r2SCAN with semicore states run on amorphous oxide with a metal composition of In:Ga:Zn = 1:3:2, Ga atom (bonded to 4 O at 1.83 to 1.88 Å), undefected host, quenched structure no. 2 (remark: such values missed their lab check; a learned potential made the glass) finished: ⁷¹Ga NMR quadrupolar coupling parameter C_Q = -14.7 MHz